| compound | symmetry | case | method | electron band mass [m_e] |
|---|---|---|---|---|
| magnesium germanium nitride | P3m1 | +1.5% isotropic strain within the (0001) plane | r2SCAN | 0.13 |